First-principles data

r2SCAN predicts that neutral antisite gallium on the lithium sublattice (8-fold site) in GaLi<sub>2</sub> [Cmcm, No. 63] (36-atom supercell, Ga-rich conditions) has a formation energy of -0.25 eV.
WC gives a neutral missing iridium atom in IrO<sub>4</sub>Rh [Cmmm, No. 65] (24-site supercell, all Δμ = 0 relative to the elemental phases) (remark: doubtful: it includes the strain energy of another functional's geometry) a formation energy of 4.55 eV.
PET-OMat-S (machine-learned potential) gives a neutral missing hafnium atom (site 2 of 4) in CHf<sub>4</sub>N<sub>4</sub>Zr [Cm, No. 8] (30-site supercell, all Δμ = 0 relative to the elemental phases) a formation energy of 4.57 eV.
PBE gives neutral antisite hafnium on the zirconium sublattice in Ba<sub>3</sub>HfO<sub>9</sub>Zr<sub>2</sub> [P2/m, No. 10] (30-site supercell, all Δμ = 0 relative to the elemental phases) (remark: doubtful: it includes the strain energy of another functional's geometry) a formation energy of -0.13 eV.
PET-OMAD-S (machine-learned potential) predicts that a neutral missing sulfur atom (site 3 of 5) in Cd<sub>4</sub>S<sub>5</sub>SeZn<sub>2</sub> [P1, No. 1] (24-site supercell, all Δμ = 0 relative to the elemental phases) has a formation energy of 2.41 eV.
MACE-MPA-0 (machine-learned potential) gives a neutral missing indium atom (next to 1 C and 3 O) in CIn<sub>2</sub>O [R3m, No. 160] (28-site supercell, all Δμ = 0 relative to the elemental phases) a formation energy of 1.83 eV.
PET-OMat-S (machine-learned potential) gives a neutral missing sulfur atom (next to 3 Al and 1 In) in Al<sub>4</sub>CuInS<sub>8</sub> [R3m, No. 160] (28-site supercell, all Δμ = 0 relative to the elemental phases) a formation energy of 2.77 eV.
MACE-MPA-0 (machine-learned potential) gives a neutral Al-on-Fe antisite (next to 4 Al and 4 Fe) in Fe3Al [Fm-3m] (32-atom cell, Fe-rich) a formation energy of 0.78 eV.
vdW-DF2 predicts that a neutral Se vacancy (site 2 of 2) in In4TeSe2S [P3m1] (32-atom cell, from the pure elements) (remark: doubtful: it includes the strain energy of another functional's geometry) has a formation energy of 1.49 eV.
r2SCAN predicts that a neutral missing cadmium atom in ordered Cd<sub>0.75</sub>Zn<sub>0.25</sub>S [P-43m, No. 215] (32-site supercell, all Δμ = 0 relative to the elemental phases) has a formation energy of 4.43 eV.
PBE gives a neutral Br interstitial in CsCl-type CsBr [Pm-3m] (32-atom cell, Br-rich) (remark: doubtful: it includes the strain energy of another functional's geometry) a formation energy of 1.05 eV.
PBEsol predicts that a neutral missing tin atom (next to 1 Si and 3 Sn) in ordered Si<sub>0.5</sub>Sn<sub>0.5</sub> [R3m, No. 160] (32-atom supercell, Si-rich conditions) (remark: doubtful: it includes the strain energy of another functional's geometry) has a formation energy of 1.64 eV.